First-principles data

| Crystal | Case | Theory | Result |
|---|---|---|---|
| gaseous Mg(SiMe3)Cl | name: chloro(trimethylsilyl)magnesium | ωB97X-D3(BJ) | q_Hirshfeld(Mg) 0.53 e; Hirshfeld charge on the SiMe3 ligand -0.14 e; q_Hirshfeld(Cl) -0.39 e |
| gaseous MgCp(SiH3) | name: (cyclopentadienyl)(silyl)magnesium | ωB97X-D3(BJ) | q_Hirshfeld(Mg) 0.46 e; Hirshfeld fragment charge of Cp -0.19 e; Hirshfeld charge of the silyl group -0.26 e |
| gaseous MgCpPh⁺ | doublet, cation of: (cyclopentadienyl)(phenyl)magnesium | ωB97X-D3(BJ) | q_Hirshfeld(Mg) 0.54 e; Hirshfeld fragment charge of Cp -0.10 e; Hirshfeld group charge of Ph 0.56 e; unpaired spin population on magnesium from Hirshfeld analysis 0.01; Cp spin population (Hirshfeld) 0.00; Hirshfeld spin population on the phenyl ligand 0.99 |